Computed values

formula & space group & system & method & remark & surface energy [J/m2] & expt. \\
\hline
(10$\bar{1}$1) HfLaSbO$_{6}$ surface & P312, No. 149 & - & DFT-r2SCAN & - & 1.06 & - \\
NiRhSn4 & I422 & (100) surface, no spin & DFT-r2SCAN & - & 0.71 & - \\
(10$\bar{1}$2) Ag$_{2}$CO$_{3}$ surface & P31c, No. 159 & - & DFT-r2SCAN & perhaps lowered by a distortion & 0.29 & - \\
(210) full-Heusler FeCo$_{2}$Si surface & - & - & DFT-r2SCAN & - & 2.68 & - \\
LiGdS2 & R-3m & (10-14) surface & DFT-r2SCAN & - & 0.50 & - \\
(001) NiHf$_{4}$Ge$_{4}$ surface & C2/m, No. 12 & no spin & DFT-PBEsol & - & 1.81 & - \\
(100) Co$_{4}$La$_{3}$Si$_{4}$ surface & Immm, No. 71 & - & DFT-r2SCAN & - & 1.33 & - \\
(01$\bar{1}$5) ZrHf$_{2}$C$_{2}$ surface & R$\bar{3}$m, No. 166 & - & DFT-r2SCAN & - & 1.97 & - \\
MgCd3Se4 & P-43m & (331) surface & DFT-r2SCAN & - & 0.53 & - \\
(0001) Al$_{10}$Rh$_{3}$Co surface & P6$_{3}$/mmc, No. 194 & no spin & DFT-r2SCAN & - & 1.54 & - \\
(0001) 8H-SiC surface & P6$_{3}$mc, No. 186 & - & DFT-r2SCAN & may be polar & 4.27 & SiC (hexagonal, P63mc): mean surface energy 3 J/m² \\
(010) K$_{2}$N$_{2}$O$_{5}$ surface & Ima2, No. 46 & - & DFT-r2SCAN & - & 0.17 & - \\